First-principles data

formula, symmetry, case, method, result, experiment
Cu3GeO4, "Pmn21, #31", -, r²SCAN+rVV10, cell volume per atom 11.3 A^3/atom, -
Fe2VSe3, "Cmcm, #63", -, r2SCAN, shear modulus of elasticity 34 GPa; Young's modulus 91 GPa, -
TiOsSi, "Ima2, #46", -, r2SCAN, formation enthalpy -0.84 eV/atom, -
TiO(SO4), "C2/c, #15", (001) face, r2SCAN, surface energy γ 0.68 J/m², -
wurtzite-derived ZnSiN2, -, -, a search for surface states (r²SCAN), calculated extent of unoccupied surface states into the band gap 0.58 eV; calculated band gap narrowing due to occupied surface states 0.77 eV; calculated total extent of surface states into the band gap 1.35 eV, -
Sc2RuRh(311), "Fm-3m, #225", -, r2SCAN, surface energy γ 2.20 J/m², -
InGa3Al8P12, "P1, #1", -, B3LYP, calculated fundamental gap including spin–orbit effects 2.95 eV; crystal density 2.94 g/cm³; energy above the convex hull of competing phases 8 meV/atom, -
Cd2Ta2O7, "Fd-3m, #227", Ge substitutional on Cd, the study of a defect in HSE06 (with r²SCAN's lattice and size correction), EC − ED (HSE06) 0.73 eV; HSE06-calculated depth ΔE of the deepest defect level from the closer of Ec and Ev 0.73 eV, -
LaTiTaO6(010), "Pna21, #33", slab: large, the study of adsorption in HSE06+D4 (starting from r²SCAN's structures), energy of adsorption of CO from the D4-corrected HSE06 hybrid functional -1.27 eV, -
RbFe2P2, "I4/mmm, #139", NSP calculation, r2SCAN, crystal density 4.51 g/cm³; atomisation energy per atom 3.76 eV/atom; density of states at the Fermi level 0.726 per eV per atom, -
PbBi2S4, "Pnma, #62", -, r2SCAN, crystal density 6.85 g/cm³; energy above the convex hull of competing phases 0 meV/atom; atomisation energy per atom 3.24 eV/atom, density 7.04 g/cm³ (galenobismutite)
Ba4Ru6O19, "I23, #197", -, r2SCAN, net magnetization 0.00 Bohr magnetons per atom, -
SrTi2O5, "Cmcm, #63", -, "the study of doping limits (r²SCAN, against HSE06's band edges)", n-type doping limit below the CBM -0.07 eV, -
MgIr2O6, "P-31m, #162", "neutral O vacancy, O-rich chemical potentials", r2SCAN, defect formation energy 2.71 eV, -
Cu16Zn8TiSi7S32, "Cm, #8", NSP calculation, r²SCANh, formation enthalpy -0.75 eV/atom, -
N4Te6, "F-43m, #216", NSP calculation, r²SCAN+rVV10, cell volume per atom 25.5 A^3/atom, -
CsBi2Br7, "P-1, #2", gap: HSE06, the Bethe-Salpeter equation (on r²SCAN's bands), Eb^BSE (lowest singlet exciton) 0.668 eV; energy separation from S1 to the first bright excitonic state 50 meV; offset above S1 of the lowest singlet exciton that is not optically dark 50 meV; total oscillator strength per unit volume of the lowest-energy bright exciton 0.87 per nm³; first bright exciton's oscillator strength in its most strongly absorbed polarisation 2.6 per nm³; energy of the lowest singlet exciton relative to the lowest triplet 266.0 meV, -
Zn2GaBi5, "Cm, #8", -, r²SCAN+rVV10, cell volume per atom 27.4 A^3/atom, -
pyrochlore Ca2Ta2O7, -, -, r²SCAN+rVV10, formation enthalpy -3.37 eV/atom, -
Ba3Pt2Sb3, "Cmcm, #63", -, r2SCAN, shear modulus of elasticity 24 GPa; Young's modulus 62 GPa, -
SbI3Cl8, "P-1, #2", -, r²SCAN+rVV10, net magnetization 0.00 Bohr magnetons per atom, -
Ba5In2O2, "C2/m, #12", -, r²SCAN+rVV10, cell volume per atom 34.1 A^3/atom, -
AgCuCdSnSe4, "I-4, #82", -, HSE06, calculated band gap Eg 0.60 eV, -
B33 HfPt(110), "Cmcm, #63", -, r²SCAN+rVV10, surface energy γ 2.30 J/m², -